First-principles data

[r²SCAN on r²SCAN+rVV10 geometries] bare α-Al2O3(0001), surface Al atom (bonded to H and 3 O; 0.6 Å above the adsorbate-free surface's top heavy atom; one of 2 alike) beside reacted SiH2 (split into Si (on O) and 2 × H (on Al)), coverage 0.73 per nm² (remark: other products may be lower): Bader atomic charge q(Al) in the electronic ground state = 2.41 e, Bader charge on Al in the core-hole state, including the charge of the hole = 2.72 e